Calculated properties

| Formula | Symmetry | Theory | Mean atomic volume [Å3/atom] |
|---|---|---|---|
| CuSn2ZrN | P4/mmm, tetragonal | HSE | 18.8 |